Computed values

When Ag4Ca2In3Mg [No. 115] is calculated with PBEsol, the volume is 23.0 Å³/atom.